Simulation summary

compound & system & method & H effective coordination number & average bond distance of H to its bonded neighbors [Å] \\
\hline
nonpolar orthorhombic Pbcn polymorph of HfO$_2$ in which Sc occupies 6.25% of the metal positions and H occupies 3.12% of the anion positions & fully relaxed, single Hf$_{30}$Sc$_2$O$_{62}$H$_2$ SQS & r²SCAN+rVV10 & 2.9 & 2.177 \\